First-principles data

Crystal	Symmetry	Case	Theory	Remark	Result
B-Ta2O5	C2/c	Mg on Ta's site	r²SCAN	this charge state isn't settled	local moment on the Mg atom (charge 0, in its PAW sphere) 0.00 μB
amorphous phase of In-Ga-Zn-O with 1:1:2 cation stoichiometry	-	Zn atom (neighbours O at 1.93, 1.93, 1.98 and 2.11 Å; nearest metal Zn at 2.81 Å), quenched structure 2, no defects	r²SCAN	not checked against measurements; a learned potential made the glass	initial-state Zn 1s binding-energy shift (relative to its element's mean in the defect-free film) 0.05 eV
Ti(C$_2$H$_5$)F$_3$(a) → TiF$_3$(a) + C$_2$H$_5$(a) at the Al-terminated Al$_3$Ti(110) surface	-	-	r2SCAN+rVV10//rev-vdW-DF2	this method puts whole depositions too far uphill; may include the slab's own magnetism	reaction energy (each species adsorbed separately) 0.60 eV
CF$_2$O(a) → CFO(a) + F(a) on the Rh(111) facet	-	-	harmonic transition-state theory on r2SCAN+rVV10//rev-vdW-DF2	the same calculation in rev-vdW-DF2 missed its lab check on barriers; no saddle was found on the path; the slab's lower magnetic state isn't used	log10 of the forward rate constant in s⁻¹ (200 °C) 12.2; log10 of the forward rate constant in s⁻¹ (300 °C) 12.5; log10 of the forward rate constant in s⁻¹ (400 °C) 12.8; log10 of the backward rate constant in s⁻¹ (300 °C, per site at unit coverages) 6.1; log10 of the reaction probability per collision from the gas (300 °C) 0.0
bare TiN(100)	-	reaction [C5H7O2]* + Ru(EtCp)2 → EtCp* + [C5H7O2]Ru(EtCp)* (Ru(EtCp)2 = bis(ethylcyclopentadienyl)ruthenium) at a full inhibitor layer of acetylacetone (enol) (bound by Hacac → C5H7O2* + ½ H2; 3.4 per nm²), 1.78 nm² cell, gas at 10 Pa	transition-state theory on optB88-vdW//r2SCAN+rVV10	not checked against measurements; a structure isn't fully relaxed; a surface atom is drawn up, over an unknown barrier; from a constrained structure, not a true saddle; its electronic state is in doubt; with estimated vibrations	Arrhenius activation energy of the reaction from the adsorbed state (250 °C) 7.69 eV; log10 of the rate constant of the reaction from the adsorbed state in s⁻¹ (250 °C) -60.6; log10 of the reaction probability per collision (250 °C) -72.4
LaRh3B2	P6/mmm	r2SCAN structure	r²SCAN	-	mean Fermi velocity 5.79 ×10⁵ m/s
rutile SnO2	P42/mnm	Mn migration by the interstitial mechanism, path: the lowest for long-range travel along one line, charge +3	GGA-PBEsol	the supercell may bias an open shell's anisotropy; not checked against measurements	slope of the migration barrier with tensile biaxial strain in the (001) plane -42 meV/%; slope of the migration barrier with tensile strain under uniaxial stress along [100] -8 meV/%
Si$_{32}$P$_4$O$_{74}$ model of phosphosilicate glass with one phosphorus atom per eight silicon atoms	-	reaction Si-O + HBr → Si-Br + H-O of one molecule with one Si-O bond, transition state of the reaction at one 1.63 Å bond chosen for a low-energy saddle point, where the Si under attack has 4 O neighbours and the leaving O has 2 Si, its other bond lying at 126° to this one	r2SCAN+rVV10	the glass is a bond-switching model; the attacked bond doesn't fully break	distance from the attacked Si to the leaving O 1.78 Å; distance from the attacked Si to the molecule's Br 2.87 Å; distance from the molecule's Br to the transferred H 1.88 Å; distance from the leaving O to the transferred H 1.06 Å
SiBr2Cl adsorbed on Si-terminated TiSi(210) (axes b < c < a)	-	-	optB88-vdW//rev-vdW-DF2	the same calculation in rev-vdW-DF2 missed its lab check; some starts fell apart, so it may be short-lived	formation energy (against HCl(g), SiH4(g), HBr(g) and H2(g)) -4.29 eV
HF adsorbed on bare hexagonal La2O3(0001)	-	coverage 0.83 per nm², reacted: split into F (on La) and H (on O), 1 F-H bond opened	r2SCAN+rVV10	-	net Bader charge on the adsorbate's original atoms -0.26 e; vacuum level shift on adsorption -0.05 eV
isolated neutral C–Nb diatomic system	-	lowest-energy state found, zero impact parameter, as a function of c.m. collision energy	scalar-relativistic CCSD(T)	not checked against measurements	distance of closest approach (at 1 eV) 1.301 Å; distance of closest approach (at 3 eV) 1.260 Å; distance of closest approach (at 10 eV) 1.161 Å; distance of closest approach (at 30 eV) 1.015 Å; distance of closest approach (at 100 eV) 0.810 Å; distance of closest approach (at 300 eV) 0.606 Å
2×1-reconstructed Si(100) with each dimer atom terminated by one H	-	reaction Si-H* + SiMe3(NMe2) → Si-SiMe3* + HNMe2 (ligand exchange on a hydrogen-ended surface), surface cell area 1.18 nm²	rev-vdW-DF2//r2SCAN+rVV10	not checked against measurements	activation barrier (from the adsorbed state) 1.15 eV; transition-state energy (relative to the separated reactants) 0.70 eV; reverse barrier (from the adsorbed products) 0.95 eV; overall barrier (largest rise from any state to a later one, desorption included) 1.15 eV
the gas-phase reaction SiCl(CH3)3 → SiCl(CH3)2 + CH3	-	-	ωB97M(2)//PBE0-D3(BJ)	not checked against measurements	reaction enthalpy at 298 K 396.3 kJ/mol
amorphous phase of In-Ga-Zn-O with 2:2:1 cation stoichiometry	-	Ga atom (bonded to 4 O; 2.91 Å from the defect) at interstitial H (charge -1; as a hydroxyl; nearest metals Ga at 2.4 Å, Zn at 2.6 Å, Zn at 2.6 Å, In at 2.8 Å and Ga at 2.9 Å)	LAK on r2SCAN geometries	such values missed their lab check; a learned potential made the glass; it may ionize in a larger cell; metals trap two of the electrons, and in HSE06 such forms are almost never as stable as charge +1	quadrupole coupling C_Q of ⁷¹Ga 3.4 MHz
gas-phase bond fission of LuBr$_3$ yielding LuBr$_2$ + Br	-	-	PBE0-D3(BJ)//ωB97X-D3(BJ)	not checked against measurements	bond dissociation energy at 0 K 4.49 eV
(2×1)-reconstructed Si$_{0.5}$Ge$_{0.5}$(100) surface with one H bonded to each dimer atom and 3.3 HF per nm² added afterward	-	recoil ejection of SiF3 from the surface, 1.22 nm² cell, 0 K, initial velocity along the outward normal given to the whole SiF$_3$ unit, which is anchored by 1 Si-Ge bond and whose Si sits 1.40 Å below the top atom	r2SCAN molecular dynamics	not checked against measurements	outward kinetic energy left to the SiF3 once it has escaped (estimated after a recoil of 4.517 eV) 0.15 eV
amorphous InGaZnO$_4$	-	Zn atom (bonded to 3 O; to 4 O without the defect; 1.99 Å from the defect) at an O vacancy (charge 0; the missing O was bonded to 2 Ga and 1 Zn; nearest metals Ga at 1.6 Å, Ga at 1.6 Å, Zn at 2.0 Å, Zn at 3.8 Å and In at 3.8 Å)	LAK on r2SCAN geometries	such values missed their lab check; a learned potential made the glass	quadrupole coupling C_Q of ⁶⁷Zn -36.9 MHz
Σ13(320) symmetric tilt grain boundary with a [001] tilt axis in bcc Nb	-	-	r²SCAN	not checked against measurements	work of separation to the crystal's plain, relaxed faces 3.76 J/m²; work of cleaving the perfect crystal on the boundary's planes 4.68 J/m²
a 2-atom Co cluster on monolayer 1T-PtSe2	-	lowest form found, unreacted with the surface	rev-vdW-DF2	the same calculation in r2SCAN+rVV10 missed its lab check; rests on an intact structure that is metastable against reacting with the surface	binding energy per atom against isolated adatoms (positive if bound) 0.16 eV; energy to detach one atom as an isolated adatom 0.32 eV; energy per atom relative to the bulk metal 2.51 eV; binding energy per atom against free atoms (positive if bound) 2.66 eV
elementary step NbI$_5$(ads) + Si(ads) → NbI$_4$(ads) + SiI(ads) on the Si-terminated (10$\bar{1}$2) surface of NbSi$_2$	-	-	harmonic transition-state theory on rev-vdW-DF2	this method missed its lab check on barriers; only an estimate, as no saddle converged	log10 of the forward rate constant in s⁻¹ (200 °C, per site at unit coverages) 6.4; log10 of the forward rate constant in s⁻¹ (300 °C, per site at unit coverages) 7.5; log10 of the forward rate constant in s⁻¹ (400 °C, per site at unit coverages) 8.3
β-Si3N4	P63/m	Mn on Si's site, charge -2, spin 5/2, about Cs symmetry, nucleus: Si with 4 N at 1.65 to 1.76 Å, 3.13 Å from the atom with the most spin, mean of 2 alike	r2SCAN on HSE06 geometries	the isotropic part lacks core polarization	isotropic ²⁹Si hyperfine coupling a -4.29 MHz; axial ²⁹Si hyperfine coupling b (A∥ = a + 2b) -0.47 MHz
zirconium diboride	P6/mmm	H trapped at a vacancy of B, nearest neighbors of H: 1 B	r²SCAN	-	Bader charge of H -0.61 e; Bader volume of H 4.8 Å³
organosilicate glass (SiCOH) with 25% of its bridges as Si-CH$_2$-Si (Si$_{32}$C$_{16}$O$_{48}$H$_{32}$ model)	-	reaction Si-O + NH3 → Si-NH2 + H-O of one molecule with one Si-O bond, at one 1.62 Å bond picked for a low product, with the attacked Si bonded to 4 O, and the leaving O to 2 Si at an angle of 131° to the bond, before the molecule comes	r2SCAN+rVV10	the glass is a bond-switching model	Bader charge of the attacked Si 3.27 e; Bader charge of the leaving O -1.64 e
isolated neutral C–P diatomic system	-	spin-polarized (unrestricted), lowest state found	scalar-relativistic CCSD(T)	unlike r2SCAN's	net number of unpaired spins (0.1 Å apart) 1